crystal, space group, functional, DOS within ~0.4 eV of EF [states/eV per atom]
Pt8Zr, "I4/mmm, no. 139", DFT (r2SCAN), 0.810
BaLaTi2N5, P4/mmm, DFT (PBEsol), 0.498